First-principles data

When Hf2TiS6 (space group P-31m) is calculated with r2SCAN+D4, the magnetization M is 0.00 μB/atom.
We ran r²SCAN on LiMnAs (space group Fddd) and found that its E_f is -0.69 eV/atom.
We ran r²SCAN on vanadium(IV) carbide (VC) (space group P6₃/mmc, #194) and found that its E_f is -0.50 eV/atom. In the lab, VC (B1, Fm-3m) shows a formation enthalpy of -105.1 kJ/mol (298 K).
We ran r2SCAN+U on LiCuNiF6 (space group P42nm) and found that its largest local moment is 1.67 Bohr magnetons, its saturation magnetisation μ_0M_s is 0.00 T and its energy of the lowest non-ferromagnetic order relative to the ferromagnetic state is -72.3 meV per magnetic atom.
We ran HSEsol on cesium tetraiodogallate (CsGaI₄) (space group Pnma, #62) and found that its calculated Eg (direct) is 3.30 eV, its calculated band gap with SOC is 3.07 eV, its mass per unit volume is 4.14 g/cm³ and its ΔE vs. competing phases is 16 meV atom⁻¹.
When cubic antiperovskite Ba₃BiN is calculated with r²SCAN, the magnetization M is 0.00 μB/atom.
When rock-salt rubidium hydride (space group Fm3̄m, #225) is calculated with r2SCAN+rVV10, the mass per unit volume is 2.73 g/cm³, the ΔE vs. competing phases is -82 meV atom⁻¹ and the cohesive energy Ec is 1.86 eV/atom. Experimentally, RbH (Fm-3m) has a density of 2.6 g/cm³ (rock salt, direct determination) and a cohesive energy of 82.8 kcal/mol (298 K).
We ran PBE on Lu₂MnSe₄ (space group Fd3̄m, #227) and found that its largest local moment is 4.20 Bohr magnetons, its saturation magnetisation μ_0M_s is 0.00 T and its energy of the lowest non-ferromagnetic order relative to the ferromagnetic state is -11 meV per magnetic atom.